DFT results

| formula | symmetry | case | functional | remark | result |
|---|---|---|---|---|---|
| ordered HfS<sub>1.5</sub>Se<sub>0.5</sub> | P2<sub>1</sub>/m | two-dimensional crystal, number of layers: 3 | rVV10 | - | cleavage energy E<sub>cl</sub> 0.39 J m⁻² |
| ordered Hf<sub>0.5</sub>Zr<sub>0.5</sub>NbSi | I4mm | point defect Al<sub>Si</sub> (next to 4 Hf, 4 Nb and 1 Zr), 1/10 substitution | r2SCAN+SOC | - | ΔE<sub>sub</sub> 1.41 eV |
| Nb4VGe3 | I4/mcm | (101) surface, 11.2 Å film | N12 | - | work function Φ 3.80 eV |
| Cs4CdNi3F12 | R-3m | Pt substituting for Ni (site 1 of 2), 1 in 6 | r2SCAN+rVV10 | - | computed widest band gap in the vicinity of the Fermi level 2.201 eV; computed HOMO-LUMO energy gap ΔE<sub>HL</sub> 2.201 eV |
| γ-gallium(II) selenide | - | Re at the Se position (site 2 of 2), 1 in 14 | BEEF-vdW | doubtful: differences from other cells or methods may come from unequal k-meshes, smearings or other settings | highest spin magnetic moment among all atomic sites 2.386 Bohr magnetons |
| Fe<sub>3</sub>Ir | - | slab model of the (100) surface, t<sub>film</sub> ≈ 8 Å, surface ∥ parent {0001}_hex, Mn replacing the outermost Fe | r²SCAN | - | computed energy band gap 0.00 eV |
| Cu<sub>11</sub>Ga<sub>3</sub> | Pm | point defect In<sub>Ga</sub> (site 1 of 2), 1/6 substitution | OFR2 | - | D(E) averaged from about 0.4 eV below to about 0.4 eV above E<sub>F</sub> 0.302 states/eV per atom |
| CuHgSI | Pna2<sub>1</sub> | (100) slab, slab thickness = 10.6 Å | LDA | - | electron affinity 4.33 eV |
| Ti<sub>3</sub>Ir<sub>2</sub>NiInAl<sub>2</sub> | Amm2 | neutral point defect Ni<sub>Ir</sub>, calculated in a cell of 27 atoms | r²SCAN | - | avg. 1NN radial relaxation around the defect (+ outward, − inward) -0.020 Å; largest displacement magnitude among host-lattice atoms 0.089 Å |
| SrMg6La5 | Immm | (001) surface, 8.4 Å film | r2SCAN+SOC | doubtful | D(E) averaged from about 0.2 eV below to about 0.2 eV above E<sub>F</sub> 1.348 states/eV per atom |
| HfZrCN | I-4m2 | - | HSE | - | computed energy band gap 0.00 eV |
| IrSn | P-3m1 | point defect Mo<sub>Sn</sub>, 1/18 substitution | r²SCAN | - | ΔE<sub>sub</sub> 1.30 eV |